Simulation summary

B on Si's site next to Mg on Si's site in 4H-SiC [P63mc] (4H polytype, charge -1, spin 1, on the quasi-cubic site of Si and the quasi-cubic site of Si, about C1 symmetry, nucleus: C with 3 Si at 1.83 Å and 1 Mg at 2.09 Å, 3.6 Å from the atom with the most spin) was studied in r2SCAN on HSE06 geometries (remark: the ground state is unsure; in a test radical the isotropic part was over 25% off the all-electron value), where its isotropic ¹³C hyperfine coupling a equals 8.25 MHz and its axial ¹³C hyperfine coupling b (A∥ = a + 2b) equals 5.41 MHz. A substitutional magnesium impurity neighboring a substitutional aluminum impurity in cubic diamond (C) (charge +1, spin 1, about C3v symmetry, nucleus: C with 4 C at 1.54 to 1.55 Å, 2.52 Å from the atom with the most spin, mean of 3 alike) was studied in PBEsol on HSE06 geometries, where its isotropic ¹³C hyperfine coupling a equals 2.29 MHz, its axial ¹³C hyperfine coupling b (A∥ = a + 2b) equals -0.58 MHz and its net spin on the atom (in its Voronoi cell) equals 0.010 electrons.